Computed values

Calculations on half-Heusler TiPdSn (space group F-43m) with Boltzmann equation in r2SCAN yield a fractional contribution of intermode tunnelling to κ$_{ph}$ at T = 300 K from the phonon Boltzmann equation in r2SCAN of 0.49 %, a ratio of maximum to minimum directional lattice thermal conductivity at 300 K from the Boltzmann transport equation with the r2SCAN functional of 1.00, a smallest principal value of the lattice thermal conductivity tensor at 300 K from the Boltzmann transport equation with r²SCAN of 14.53 W/mK, a r2SCAN BTE mode-averaged phonon linewidth normalized by frequency at 300 K of 0.57 % and an average lattice thermal conductivity at 300 K from the Boltzmann transport equation with r2SCAN of 14.53 W/mK.